When Rb3InV2O8 (P-3m1) is calculated with r²SCAN shifted to the HSE06 gap, the absorption threshold for vertical transitions at α = 1 μm⁻¹ is 5.21 eV, the calculated E_onset − Eg is 0.13 eV, the absorption threshold for vertical transitions at α = 10 μm⁻¹ is 5.33 eV, the direct absorption coefficient at 589 nm is 0.00 per μm and the theoretical maximum power conversion efficiency of a 0.5 μm thick solar cell from direct absorption is 0.0 %.
When C10H16N4Se3 (P2_1, no. 4) is calculated with r²SCAN+rVV10 shifted to the HSE06 gap, the absorption threshold for vertical transitions at α = 1 μm⁻¹ is 3.30 eV, the calculated E_onset − Eg is 0.21 eV, the absorption threshold for vertical transitions at α = 10 μm⁻¹ is 3.44 eV, the direct absorption coefficient at 589 nm is 0.00 per μm and the theoretical maximum power conversion efficiency of a 0.5 μm thick solar cell from direct absorption is 2.2 %.